{"compound": "first transition state in the aqueous cleavage of the In-O bond of In(OH)2(H2O)-OZn(OH)(H2O)2 (a cluster model of an oxide of In, Ga, Zn or Sn, such as IGZO or ITO) by H3PO4", "system": "3 further explicit waters, etchant at 1 mol/L, a path on which the metal first binds the new group; at this point: In-O forms", "method": "B3LYP-D4/C-PCM", "angle θ between the incipient bond and the bond to the leaving group (LG) [deg]": 80}